Simulation summary

At the DFT (r2SCAN) level, Hf2Ti2N3 in C2/m shows an absolute value of the nuclear quadrupole coupling constant of titanium of 18.7 MHz and a max. NQR freq. (Ti) of 3.90 MHz.
At the DFT (r2SCAN) level, HfTiRu in Imma shows a real dielectric function ε1(633 nm) of 2.2 and an optical dielectric constant (imaginary part, 633 nm) of 27.
According to DFT (r2SCAN), ZrCrMn in Imma has a plasma frequency of 3.38 eV, a square root of the mean-square Fermi velocity of 2.90 ×10⁵ m/s, a ρλ of 13.1 ×10⁻¹⁶ Ω m², a smallest principal plasma frequency of 2.98 eV, an ωp,max of 3.75 eV and a product of bulk resistivity and mean free path (ρ0λ) along the optimal axis of 10.8 ×10⁻¹⁶ Ω m².
At the DFT (r2SCAN) level, In5GaS6 in P21/m, #11 shows an electron DOS mass mde of 0.60 m0, a NC (300 K) of 1.2e+19 per cm³, an energy separation between the two lowest conduction bands of 0.18 eV, a mh* of 0.62 m0, a mdh* of 0.92 m0 and a 300 K effective density of valence-band states NV of 2.2e+19 per cm³.
At the DFT (r2SCAN) level, Cs3NaCa2F9 in P-3m1, #164 shows a mean Bader effective charge QB of Cs of 0.92 e, a mean Bader effective charge QB of Na of 0.90 e, a mean Bader effective charge QB of Ca of 1.66 e and a mean Bader effective charge QB of F of -0.77 e.
At the DFT (r2SCAN) level, Th2CoSi2 in C2/m, #12 shows an electric field gradient Vzz at Co of 4.55 ×10²¹ V/m², an asymmetry parameter of the electric field gradient at Co of 0.33, an absolute value of the nuclear quadrupole coupling constant of cobalt of 46.2 MHz and a max. NQR freq. (Co) of 9.79 MHz.
At the DFT (r2SCAN) level, CrAu8Ga2 in C2/m, #12 shows a D(EF) of 0.28 per eV per atom.
According to DFT (r2SCAN), BaAlGeH in P3m1, #156 has an electric field gradient Vzz at Ba of 2.90 ×10²¹ V/m², an asymmetry parameter of the electric field gradient at Ba of 0.00, an absolute value of the nuclear quadrupole coupling constant of barium of 16.5 MHz, a max. NQR freq. (Ba) of 8.26 MHz, an electric field gradient Vzz at Al of 0.83 ×10²¹ V/m² and an asymmetry parameter of the electric field gradient at Al of 0.00.
At the r²SCAN+rVV10 level, Rb2PdS2 in Immm shows an occupation n_4p per Rb atom of 6.0, a centre of gravity of the occupied Rb 4p states with respect to the top of the valence band of -11.12 eV, an occupation n_4d per Pd atom of 9.0, a centre of gravity of the occupied Pd 4d states with respect to the top of the valence band of -2.42 eV, an occupation n_3p per S atom of 4.9 and a centre of gravity of the occupied S 3p states with respect to the top of the valence band of -2.32 eV.
At the r²SCAN+rVV10 level, C6H4N3Cl in P-1, #2 shows a mean Bader effective charge QB of C of 0.59 e, a mean Bader effective charge QB of H of 0.12 e, a mean Bader effective charge QB of N of -1.29 e and a mean Bader effective charge QB of Cl of -0.17 e.
At the DFT (r2SCAN) level, CoRh3Sb4 in Pm, #6 shows a D(EF) of 0.39 per eV per atom.
According to DFT (r2SCAN), La6CoIn in C2/m, #12 has an absolute value of the nuclear quadrupole coupling constant of indium of 40.3 MHz and a max. NQR freq. (In) of 6.62 MHz.